Relaxed structures from a DFT study of these cases:
- Al on Ga's site with added F near the interface of amorphous HfO2 on amorphous InGaZnO4
- Al on Ga's site near the interface of amorphous HfO2 on amorphous InGaZnO4

They can include metastable forms and reference structures, such as a clean host or a free molecule. Learned potentials proposed many of the starting structures, and made any amorphous part.

A periodic cell (AlFGa19Hf40In20O160Zn20, net moment 1 μB), relaxed in r2SCAN:
261
Lattice="11 0 0 0 11 0 0 0 26.3517" pbc="T T T"
O 7.856 1.01 0.097
O 6.043 8.421 0.098
In 1.725 9.302 0.209
O 5.158 0.116 0.459
O 4.35 5.726 0.455
Ga 0.884 4.349 0.73
O 3.439 8.272 0.69
In 9.522 2.211 0.889
O 10.4 5.55 0.913
Zn 5.175 2.068 0.983
O 0.319 7.93 1.087
O 7.566 9.851 1.539
Zn 6.93 7.453 1.582
O 7.161 5.402 1.725
O 8.846 7.459 1.682
In 4.85 9.565 1.799
In 1.85 1.034 1.883
In 9.673 9.564 1.871
O 0.743 10.27 1.87
Zn 7.222 0.663 1.984
O 0.746 2.843 1.999
O 1.833 5.355 2.049
O 3.623 2.151 2.183
O 6.68 2.468 2.237
Ga 8.986 5.549 2.236
In 3.655 6.579 2.277
Ga 0.665 6.796 2.489
O 9.229 0.849 2.638
O 9.246 3.69 2.659
O 5.365 7.748 2.78
O 3.231 10.443 2.837
Zn 2.916 3.753 2.928
Zn 6.241 4.194 2.996
O 2.004 7.812 3.187
O 5.873 0.028 3.314
O 4.502 4.801 3.457
O 10.37 6.052 3.614
Ga 1.668 9.606 3.583
Zn 4.194 0.963 3.701
In 0.109 3.919 3.791
Zn 8.275 2.454 3.9
O 10.302 9.236 3.918
O 1.251 0.597 4.102
O 7.411 8.808 4.26
O 7.722 6.003 4.404
In 10.23 0.336 4.592
O 1.98 4.045 4.627
Ga 6.91 10.455 4.718
In 5.907 7.319 4.814
In 9.112 7.642 4.766
O 3.779 6.828 4.898
O 6.829 3.315 4.951
O 8.228 0.713 5.225
O 10.216 2.656 5.174
O 3.772 1.74 5.393
O 2.119 9.422 5.445
In 3.715 4.819 5.544
Ga 7.33 4.873 5.839
Zn 5.484 2.178 6.015
In 2.058 0.606 6.103
Ga 3.069 7.981 6.103
O 6.031 0.035 6.247
O 5.675 5.535 6.302
F 7.343 7.658 6.451
O 10.992 10.702 6.492
O 10.096 7.39 6.564
O 4.81 8.438 6.693
Zn 0.484 8.763 6.813
Ga 10.651 3.046 6.935
Ga 7.759 0.929 7.091
O 8.423 4.926 7.342
O 1.923 7.405 7.401
Ga 4.934 10.111 7.429
O 0.072 4.754 7.459
O 1.015 1.905 7.591
O 3.301 4.448 7.554
Al 9.829 6.033 7.634
O 6.493 2.224 7.652
Zn 5.755 6.915 7.735
O 3.201 10.717 7.703
O 9.212 2.146 7.755
O 8.494 10.537 8.048
Zn 1.777 5.575 8.058
In 10.421 0.364 8.438
O 0.639 9.507 8.828
In 7.806 3.471 8.881
O 7.282 7.144 8.917
O 5.813 10.391 8.99
Zn 2.047 2.273 9.145
Ga 4.229 4.521 9.229
O 4.545 6.426 9.221
O 10.254 6.633 9.296
In 7.588 9.124 9.255
Ga 2.422 9.99 9.251
Zn 5.507 1.356 9.418
O 3.954 2.656 9.538
O 6.107 4.44 9.999
O 3.676 8.899 10.014
O 2.412 5.372 10.076
Ga 10.924 8.289 10.05
O 7.184 1.944 10.235
O 2.159 0.46 10.269
O 10.093 0.897 10.401
Ga 3.176 7.115 10.484
O 9.021 3.959 10.557
O 9.312 8.99 10.6
In 6.312 6.553 10.655
Ga 9.618 5.686 10.771
O 1.345 2.742 10.926
O 1.415 7.87 11.056
O 6.519 8.796 11.127
Ga 4.936 9.815 11.143
O 5.064 0.645 11.283
In 8.295 0.635 11.34
Zn 0.653 0.604 11.549
In 3.397 1.826 11.56
Ga 1.703 4.4 11.609
Zn 6.746 3.324 11.674
O 8.199 6.394 11.686
O 0.001 5.205 11.89
O 4.519 6.729 11.87
O 3.486 3.905 12.131
In 9.855 3.221 12.428
In 8.59 8.432 12.547
O 0.331 9.953 12.575
O 4.244 9.409 12.822
O 7.913 2.159 12.867
Ga 4.434 5.218 12.894
Ga 1.075 8.314 12.949
O 8.128 10.502 13.027
O 6.17 4.527 13.12
O 10.782 1.556 13.187
O 2.66 1.018 13.327
O 10.408 7.479 13.353
O 2.021 6.69 13.456
Zn 5.545 8.284 13.549
O 1.187 3.915 13.58
Zn 7.764 5.776 13.699
O 7.231 7.622 13.858
Zn 10.27 10.714 13.936
O 9.404 4.583 13.98
Hf 0.229 5.715 14.12
Zn 3.261 10.323 14.168
Hf 1.433 2.125 14.455
Hf 7.434 0.97 14.625
O 4.255 5.517 14.72
O 1.853 8.853 14.755
O 5.662 2.258 15.064
Hf 2.984 7.133 15.282
Hf 5.671 4.236 15.392
O 4.709 8.21 15.358
O 8.982 10.887 15.394
O 0.678 0.319 15.526
O 7.35 5.188 15.642
O 8.438 2.357 15.715
O 6.104 10.833 15.725
O 2.881 2.623 15.842
O 1.647 5.648 15.84
O 0.099 2.802 15.926
O 10.199 6.018 15.901
O 3.366 10.733 16.073
Hf 9.188 4.272 16.184
Hf 4.519 1.277 16.52
Hf 10.012 1.163 16.578
Hf 1.294 9.731 16.717
Hf 5.828 9.059 16.799
O 7.499 8.059 16.934
O 10.79 8.264 17.138
O 2.387 7.851 17.152
O 5.384 4.281 17.331
Hf 0.585 6.413 17.449
Hf 1.756 3.363 17.471
O 10.87 4.343 17.652
O 10.458 10.607 17.835
O 8.294 4.632 17.948
O 5.074 7.415 17.934
O 5.832 1.471 18.047
Hf 9.024 8.762 18.143
Hf 6.722 6.114 18.164
O 9.318 1.993 18.303
O 3.454 2.291 18.266
O 2.236 10.264 18.354
O 1.012 1.978 18.638
O 2.093 5.15 18.566
O 5.081 9.925 18.551
O 7.933 10.407 18.571
Hf 3.52 8.5 19.019
Hf 5.194 3.223 19.155
O 8.095 7.192 19.203
Hf 9.801 3.799 19.3
O 10.566 6.13 19.323
Hf 9.636 0.437 19.646
Hf 2.527 0.848 19.677
O 5.809 5.295 19.705
O 1.639 7.777 19.699
Hf 6.28 0.253 19.762
O 9.953 8.928 19.988
O 6.811 2.507 20.177
O 4.527 1.275 20.38
Hf 1.363 5.774 20.389
O 8.595 4.793 20.528
O 0.478 0.18 20.61
O 2.956 9.926 20.627
O 0.4 4.037 20.718
O 4.229 7.596 20.674
O 9.645 2.226 20.778
O 4.128 3.834 20.791
O 8.081 0.174 20.935
Hf 9.236 6.702 20.913
Hf 0.774 9.13 21.047
O 2.238 1.998 21.385
O 5.955 9.921 21.461
Hf 4.633 5.718 21.602
Hf 7.526 3.546 21.738
O 0.132 7.032 21.764
Hf 0.348 2.256 21.875
O 7.867 7.822 21.858
O 2.509 5.942 22.013
Hf 4.09 2.333 22.316
O 6.48 5.195 22.288
Hf 4.145 9.216 22.262
Hf 7.879 9.771 22.393
O 2.039 8.69 22.625
O 10.034 9.571 22.578
O 3.995 0.22 22.841
O 6.134 2.42 22.881
O 8.937 5.639 22.851
O 5.071 7.385 23.108
O 4.122 4.288 23.215
O 8.663 2.923 23.296
O 0.572 0.827 23.457
O 0.38 3.42 23.516
Hf 1.456 6.973 23.49
Hf 7.221 6.7 23.556
O 8.476 0.123 24.038
O 7.277 8.735 24.126
O 3.229 2.118 24.291
Hf 9.659 4.454 24.389
Hf 10.378 10.422 24.387
O 3.924 9.265 24.524
O 6.09 0.297 24.553
Hf 7.26 2 24.572
O 0.024 6.058 24.663
O 2.914 6.347 24.711
Hf 4.086 0.243 24.865
O 5.854 5.822 24.901
O 0.546 8.647 24.896
Hf 1.172 2.082 24.994
Hf 3.99 4.362 25.181
O 8.436 6.234 25.263
Hf 4.542 7.411 25.336
O 5.553 3.058 25.702
O 8.241 3.537 25.69
Hf 7.239 10.019 25.752
O 10.763 0.832 25.935
O 10.751 3.359 25.918
O 9.274 9.301 25.947
O 2.264 3.686 26.027
Hf 10.033 7.282 25.995
O 2.348 0.381 26.111
Zn 6.869 4.831 26.25

A periodic cell (AlFGa19Hf40In20O160Zn20, net moment 1 μB), relaxed in r2SCAN:
261
Lattice="11 0 0 0 11 0 0 0 26.3517" pbc="T T T"
O 7.865 0.991 0.115
O 6.057 8.402 0.09
In 1.749 9.287 0.204
O 4.384 5.704 0.44
O 5.196 0.092 0.457
Ga 0.895 4.334 0.72
O 3.465 8.255 0.684
In 9.54 2.184 0.892
O 10.396 5.511 0.859
Zn 5.215 2.041 0.986
O 0.338 7.903 1.086
Zn 6.951 7.396 1.526
O 7.583 9.802 1.577
O 7.174 5.363 1.718
O 8.862 7.427 1.659
In 4.886 9.542 1.791
In 9.713 9.553 1.847
In 1.881 1.026 1.886
O 0.795 10.243 1.879
Zn 7.262 0.624 2.025
O 0.771 2.835 1.997
O 1.858 5.356 2.019
O 3.656 2.147 2.184
Ga 9.01 5.514 2.199
In 3.68 6.572 2.234
O 6.668 2.41 2.302
Ga 0.708 6.792 2.498
O 9.266 0.812 2.622
O 9.249 3.652 2.648
O 5.415 7.728 2.769
O 3.286 10.45 2.827
Zn 2.944 3.755 2.91
Zn 6.265 4.17 3.018
O 2.05 7.813 3.175
O 5.916 10.933 3.347
O 4.527 4.828 3.466
O 10.393 6.004 3.555
Ga 1.754 9.61 3.587
Zn 4.262 0.958 3.697
In 0.116 3.889 3.792
Zn 8.283 2.451 3.941
O 10.234 9.233 3.895
O 1.269 0.579 4.094
O 7.749 5.999 4.417
In 10.238 0.313 4.588
O 1.995 4.035 4.595
In 5.887 7.223 4.769
In 9.243 7.577 4.798
O 7.389 8.693 4.78
Ga 6.91 10.41 4.794
O 3.764 6.826 4.943
O 6.812 3.334 4.959
O 8.226 0.7 5.22
O 10.197 2.659 5.184
O 3.781 1.762 5.368
O 2.2 9.433 5.444
In 3.706 4.811 5.539
Ga 7.378 4.867 5.866
Zn 5.481 2.19 6.032
In 2.066 0.646 6.102
Ga 3.138 8.007 6.163
O 6.01 0.089 6.268
O 5.743 5.626 6.303
O 10.658 7.209 6.297
O 0.029 10.699 6.473
O 4.924 8.461 6.682
F 8.345 7.14 6.822
Zn 0.601 8.787 6.798
Ga 10.598 3.096 6.961
Ga 7.755 0.935 7.101
O 8.513 4.736 7.309
Ga 4.942 10.139 7.45
O 3.31 4.494 7.541
O 0.06 4.789 7.484
Al 9.78 6.141 7.471
O 0.997 1.932 7.573
O 2.126 7.511 7.593
O 6.487 2.234 7.668
O 3.198 10.71 7.697
O 9.212 2.095 7.764
Zn 5.617 6.918 7.775
Zn 1.746 5.631 8.018
O 8.481 10.501 8.011
In 10.412 0.354 8.414
O 0.621 9.525 8.813
In 7.806 3.458 8.894
O 7.106 7.239 8.911
O 5.794 10.428 9.02
Zn 1.996 2.269 9.15
O 10.165 6.7 9.204
Ga 2.412 9.977 9.245
Ga 4.182 4.518 9.253
O 4.497 6.407 9.266
In 7.56 9.169 9.3
Zn 5.486 1.385 9.436
O 3.914 2.66 9.531
O 6.088 4.441 10.01
Ga 10.887 8.297 10.011
O 3.67 8.911 10.035
O 2.369 5.372 10.071
O 7.176 1.94 10.248
O 2.143 0.46 10.256
O 10.084 0.892 10.383
O 9.028 3.964 10.542
Ga 3.129 7.126 10.473
O 9.295 9.016 10.606
Ga 9.606 5.704 10.694
In 6.275 6.561 10.675
O 1.315 2.743 10.936
O 1.373 7.882 11.033
O 6.506 8.835 11.176
Ga 4.913 9.844 11.164
O 5.041 0.676 11.306
In 8.306 0.65 11.356
Zn 0.634 0.61 11.539
In 3.362 1.837 11.561
Ga 1.668 4.416 11.596
O 8.19 6.408 11.638
Zn 6.717 3.322 11.679
O 10.972 5.244 11.859
O 4.485 6.749 11.887
O 3.456 3.918 12.124
In 9.847 3.25 12.417
In 8.561 8.436 12.542
O 0.333 9.977 12.584
O 4.216 9.427 12.835
O 7.898 2.175 12.872
Ga 4.405 5.226 12.893
Ga 1.051 8.329 12.934
O 8.137 10.514 13.042
O 6.145 4.537 13.12
O 10.752 1.57 13.183
O 2.633 1.033 13.331
O 1.996 6.712 13.443
O 10.383 7.507 13.359
Zn 5.514 8.276 13.533
O 1.142 3.933 13.562
Zn 7.748 5.773 13.682
O 7.202 7.608 13.84
Zn 10.246 10.723 13.934
O 9.381 4.602 13.973
Hf 0.201 5.742 14.11
Zn 3.232 10.341 14.172
Hf 1.403 2.142 14.448
Hf 7.423 0.982 14.627
O 4.23 5.522 14.721
O 1.833 8.864 14.76
O 5.649 2.269 15.064
Hf 2.966 7.149 15.272
Hf 5.655 4.247 15.388
O 4.699 8.212 15.355
O 8.965 10.893 15.407
O 0.665 0.332 15.527
O 7.333 5.199 15.647
O 8.425 2.365 15.719
O 6.09 10.842 15.726
O 2.86 2.63 15.837
O 1.628 5.666 15.823
O 0.078 2.811 15.924
O 10.183 6.029 15.9
O 3.352 10.742 16.078
Hf 9.177 4.281 16.18
Hf 4.511 1.284 16.519
Hf 9.999 1.168 16.58
Hf 1.287 9.742 16.715
Hf 5.821 9.063 16.791
O 7.496 8.069 16.931
O 10.785 8.27 17.138
O 2.382 7.855 17.15
O 5.373 4.282 17.329
Hf 0.58 6.418 17.441
Hf 1.749 3.363 17.47
O 10.868 4.35 17.646
O 10.455 10.613 17.838
O 8.29 4.633 17.946
O 5.072 7.419 17.93
O 5.83 1.473 18.045
Hf 9.022 8.768 18.142
Hf 6.721 6.118 18.152
O 9.312 1.995 18.309
O 3.451 2.29 18.264
O 2.232 10.265 18.358
O 5.081 9.927 18.548
O 1.008 1.984 18.645
O 2.093 5.153 18.556
O 7.935 10.413 18.578
Hf 3.52 8.502 19.014
Hf 5.198 3.223 19.149
O 8.097 7.192 19.196
Hf 9.804 3.8 19.295
O 10.57 6.13 19.321
Hf 9.636 0.441 19.651
Hf 2.528 0.848 19.677
O 5.808 5.3 19.696
O 1.643 7.777 19.7
Hf 6.284 0.253 19.76
O 9.955 8.924 19.988
O 6.813 2.507 20.18
O 4.529 1.271 20.379
Hf 1.369 5.773 20.381
O 8.597 4.792 20.52
O 0.479 0.181 20.613
O 2.959 9.926 20.628
O 0.406 4.036 20.716
O 4.235 7.598 20.67
O 9.645 2.231 20.782
O 4.132 3.831 20.784
O 8.085 0.175 20.943
Hf 9.242 6.698 20.904
Hf 0.776 9.128 21.046
O 2.245 1.995 21.391
O 5.962 9.915 21.46
Hf 4.646 5.714 21.588
Hf 7.547 3.538 21.738
O 0.138 7.026 21.761
Hf 0.354 2.258 21.875
O 7.878 7.817 21.858
O 2.52 5.936 22.004
Hf 4.104 2.327 22.308
O 6.491 5.188 22.276
Hf 4.151 9.211 22.253
Hf 7.885 9.766 22.396
O 2.045 8.685 22.624
O 10.041 9.562 22.579
O 4.005 0.215 22.84
O 8.946 5.618 22.846
O 6.152 2.413 22.888
O 5.079 7.378 23.103
O 4.134 4.281 23.205
O 8.686 2.909 23.298
O 0.581 0.818 23.457
O 0.401 3.412 23.518
Hf 7.24 6.686 23.549
Hf 1.47 6.961 23.479
O 8.493 0.118 24.047
O 7.292 8.728 24.131
O 3.255 2.115 24.294
Hf 9.674 4.442 24.395
Hf 10.394 10.41 24.387
O 6.11 0.281 24.549
O 3.937 9.256 24.521
Hf 7.286 1.981 24.569
O 0.037 6.048 24.648
O 2.926 6.335 24.71
Hf 4.108 0.235 24.86
O 5.872 5.806 24.885
O 0.559 8.637 24.899
Hf 1.191 2.062 24.992
Hf 4 4.339 25.169
O 8.448 6.227 25.252
Hf 4.559 7.396 25.309
O 5.57 3.045 25.711
O 8.254 3.521 25.691
Hf 7.252 10.008 25.763
O 10.793 0.8 25.944
O 10.765 3.322 25.912
O 2.275 3.675 26.02
Hf 10.048 7.265 25.989
O 9.287 9.293 25.956
O 2.377 0.372 26.113
Zn 6.859 4.796 26.242

A periodic cell (AlFGa19Hf40In20O160Zn20, charge -1), relaxed in r2SCAN:
261
Lattice="11 0 0 0 11 0 0 0 26.3517" pbc="T T T"
O 7.873 1.041 0.048
O 6.05 8.407 0.058
In 1.752 9.291 0.191
O 5.146 0.109 0.463
O 4.354 5.713 0.454
Ga 0.883 4.324 0.723
O 3.466 8.268 0.702
In 9.523 2.186 0.881
O 10.392 5.503 0.883
Zn 5.194 2.049 1.013
O 0.459 7.816 1.007
O 7.555 9.806 1.513
Zn 7.003 7.576 1.598
O 7.185 5.467 1.731
O 8.941 7.467 1.678
In 4.859 9.576 1.827
O 0.71 10.226 1.834
In 1.837 1 1.88
In 9.631 9.604 1.885
Zn 7.231 0.639 2.019
O 0.725 2.812 1.982
O 1.844 5.317 2.049
O 3.607 2.133 2.191
Ga 9.006 5.539 2.206
O 6.641 2.469 2.313
In 3.663 6.587 2.27
Ga 0.686 6.765 2.479
O 9.255 0.829 2.631
O 9.235 3.675 2.662
O 5.382 7.747 2.784
O 3.174 10.42 2.817
Zn 2.922 3.741 2.932
Zn 6.21 4.24 2.918
O 1.997 7.784 3.22
O 5.803 10.956 3.367
O 4.49 4.821 3.456
O 10.38 6.03 3.602
Ga 1.605 9.58 3.579
Zn 4.16 0.932 3.71
Zn 8.157 2.463 3.833
In 0.105 3.886 3.78
O 10.355 9.241 3.924
O 1.231 0.592 4.093
O 7.46 8.807 4.247
O 7.728 6.018 4.455
In 10.21 0.374 4.59
O 1.979 4.041 4.631
In 9.152 7.633 4.734
Ga 6.895 10.435 4.727
In 5.926 7.324 4.81
O 3.794 6.845 4.913
O 6.814 3.305 5.014
O 8.204 0.72 5.215
O 10.241 2.645 5.191
O 3.757 1.713 5.412
In 3.714 4.835 5.54
O 2.087 9.422 5.452
Ga 7.317 4.868 5.858
Zn 5.468 2.176 6.019
In 2.036 0.601 6.096
Ga 3.054 7.99 6.104
O 6.046 0.023 6.281
O 5.669 5.547 6.323
F 7.281 7.753 6.482
O 10.968 10.714 6.494
O 10.075 7.396 6.569
O 4.771 8.454 6.727
Zn 0.468 8.774 6.801
Ga 10.65 3.051 6.941
Ga 7.744 0.935 7.081
O 8.412 4.936 7.365
O 1.902 7.406 7.399
Ga 4.918 10.124 7.447
O 0.062 4.76 7.474
O 1.005 1.904 7.608
O 3.295 4.455 7.555
Al 9.819 6.039 7.641
O 6.471 2.216 7.677
Zn 5.742 6.939 7.736
O 3.185 10.736 7.714
O 9.199 2.156 7.754
Zn 1.771 5.58 8.053
O 8.477 10.559 8.072
In 10.409 0.376 8.438
O 0.628 9.517 8.831
In 7.799 3.472 8.883
O 7.281 7.138 8.925
O 5.788 10.384 9.023
Zn 2.046 2.275 9.148
Ga 4.226 4.529 9.225
O 4.54 6.433 9.229
In 7.579 9.12 9.245
O 10.245 6.641 9.302
Ga 2.409 9.996 9.252
Zn 5.508 1.367 9.419
O 3.947 2.666 9.546
O 6.1 4.442 10.005
O 3.66 8.902 10.018
O 2.406 5.379 10.082
Ga 10.916 8.297 10.052
O 7.184 1.95 10.247
O 2.159 0.463 10.282
O 10.092 0.907 10.406
Ga 3.17 7.12 10.488
O 9.015 3.963 10.563
O 9.303 8.998 10.601
In 6.307 6.553 10.658
Ga 9.613 5.69 10.774
O 1.341 2.748 10.93
O 1.404 7.872 11.06
O 6.516 8.793 11.13
Ga 4.939 9.828 11.122
In 8.294 0.633 11.339
O 5.066 0.659 11.291
Zn 0.651 0.609 11.552
In 3.395 1.832 11.563
Ga 1.699 4.407 11.611
Zn 6.745 3.324 11.678
O 8.195 6.396 11.692
O 10.997 5.211 11.893
O 4.514 6.734 11.879
O 3.479 3.909 12.142
In 9.854 3.223 12.428
In 8.581 8.435 12.547
O 0.322 9.954 12.572
O 4.244 9.422 12.808
O 7.915 2.159 12.871
Ga 4.432 5.221 12.898
Ga 1.068 8.316 12.95
O 8.118 10.502 13.027
O 6.167 4.529 13.121
O 10.781 1.558 13.189
O 2.655 1.022 13.327
O 10.401 7.484 13.359
O 2.017 6.691 13.456
Zn 5.537 8.289 13.535
O 1.179 3.917 13.582
Zn 7.762 5.779 13.703
O 7.222 7.625 13.86
Zn 10.272 10.717 13.939
O 9.401 4.584 13.981
Hf 0.225 5.718 14.124
Zn 3.267 10.326 14.163
Hf 1.432 2.128 14.459
Hf 7.432 0.969 14.624
O 4.254 5.52 14.725
O 1.852 8.857 14.748
O 5.659 2.259 15.063
Hf 2.982 7.138 15.281
O 4.705 8.216 15.349
Hf 5.67 4.236 15.395
O 8.981 10.887 15.391
O 0.678 0.323 15.52
O 7.349 5.187 15.641
O 8.434 2.356 15.716
O 6.102 10.831 15.72
O 2.88 2.63 15.842
O 1.643 5.652 15.838
O 0.093 2.805 15.923
O 10.196 6.017 15.904
O 3.362 10.741 16.066
Hf 9.19 4.269 16.187
Hf 4.521 1.279 16.524
Hf 10.011 1.164 16.578
Hf 1.294 9.735 16.717
Hf 5.832 9.054 16.796
O 7.501 8.05 16.928
O 2.388 7.854 17.147
O 10.792 8.263 17.13
O 5.384 4.276 17.33
Hf 1.759 3.366 17.476
Hf 0.586 6.414 17.455
O 10.871 4.342 17.654
O 10.47 10.607 17.821
O 8.293 4.626 17.945
O 5.076 7.411 17.925
O 5.838 1.47 18.042
Hf 9.026 8.757 18.14
Hf 6.727 6.112 18.165
O 9.32 1.984 18.303
O 3.46 2.292 18.264
O 2.242 10.266 18.348
O 5.087 9.922 18.541
O 1.016 1.976 18.631
O 2.095 5.155 18.563
O 7.936 10.402 18.553
Hf 3.524 8.501 19.023
Hf 5.204 3.22 19.162
O 8.099 7.19 19.203
Hf 9.803 3.785 19.303
O 10.564 6.139 19.318
Hf 9.652 0.421 19.647
Hf 2.537 0.846 19.68
O 5.813 5.294 19.7
O 1.639 7.779 19.692
Hf 6.29 0.251 19.761
O 9.958 8.961 19.969
O 6.824 2.507 20.175
O 4.538 1.274 20.373
Hf 1.365 5.782 20.392
O 8.595 4.777 20.523
O 0.5 0.177 20.598
O 2.975 9.927 20.618
O 0.403 4.041 20.706
O 4.234 7.59 20.668
O 9.664 2.212 20.776
O 4.139 3.832 20.794
O 8.089 0.171 20.919
Hf 9.236 6.679 20.922
Hf 0.77 9.132 21.052
O 2.249 2.002 21.377
O 5.966 9.919 21.45
Hf 4.635 5.717 21.611
Hf 7.525 3.542 21.757
O 0.133 7.027 21.756
Hf 0.362 2.26 21.878
O 7.88 7.817 21.852
O 2.512 5.94 22.01
Hf 4.104 2.329 22.324
O 6.484 5.198 22.285
Hf 4.152 9.219 22.267
Hf 7.895 9.771 22.39
O 10.062 9.565 22.55
O 2.053 8.684 22.607
O 4.011 0.215 22.838
O 8.937 5.631 22.844
O 6.135 2.418 22.872
O 5.08 7.39 23.103
O 4.126 4.287 23.219
O 8.668 2.924 23.31
O 0.584 0.825 23.438
O 0.392 3.422 23.508
Hf 1.462 6.976 23.502
Hf 7.228 6.71 23.56
O 8.494 0.105 24.004
O 7.297 8.739 24.114
O 3.237 2.107 24.284
Hf 9.661 4.461 24.403
Hf 10.385 10.419 24.377
O 3.915 9.263 24.525
O 6.101 0.296 24.557
Hf 7.267 2.009 24.607
O 0.026 6.058 24.651
O 2.915 6.349 24.71
Hf 4.103 0.241 24.875
O 5.855 5.816 24.892
O 0.563 8.648 24.867
Hf 1.181 2.068 24.986
Hf 4.005 4.352 25.191
O 8.447 6.252 25.253
Hf 4.551 7.412 25.347
O 5.544 3.034 25.711
O 8.229 3.582 25.692
Hf 7.259 10.025 25.769
O 10.784 0.809 25.915
O 10.748 3.328 25.9
O 9.301 9.3 25.935
O 2.265 3.677 26.016
Hf 10.058 7.296 26.005
O 2.356 0.376 26.107
Zn 6.902 4.907 26.258
